First-principles data

[HSE06 hybrid DFT] Sn2Au2PtSb2 in C2/m: computed Eg (with SOC) = 0.00 eV
[r2SCAN meta-GGA] Sr7SiN6 in Pbcn: mh* along c = 4.3 m0, mh* along a = 12 m0, hole mass along the b-axis = 16 m0
[r2SCAN+rVV10] C15H14O5 in P21: energy offset between the first and second valence bands = 0.00 eV
[r2SCAN meta-GGA] TiCoNiGa in F-43m: shear modulus of elasticity = 97.7 GPa, Young's modulus (Y) = 248 GPa, negative ratio of transverse to axial strain = 0.27, ρ_calc = 7.82 g/cc, bulk modulus (K) = 179 GPa, elastic anisotropy index Aᵁ = 0.85
[r2SCAN meta-GGA] RuK2RbO4 in I-4: antiferromagnetic-to-paramagnetic transition temperature = 2.8 K, mean-field transition temperature TMF = 7.2 K, Curie–Weiss temperature = -13 K, magnon bandwidth = 5.0 meV, largest spin-wave velocity = 3.3 km/s
[r2SCAN+rVV10] K2SiSeS2 in C2/m: energy offset between the first and second valence bands = 0.17 eV
[r2SCAN meta-GGA] Ca3Al2Ge2 in Immm: mean Ca Bader volume = 15.6 Å^3, mean Al Bader volume = 18.5 Å^3, mean Ge Bader volume = 42.7 Å^3
[HSE06 hybrid DFT] WScAcO6 in P-31c: computed minimum direct energy gap = 4.84 eV, computed Eg (with SOC) = 4.69 eV, computed direct gap Eg,dir with spin-orbit coupling included = 4.69 eV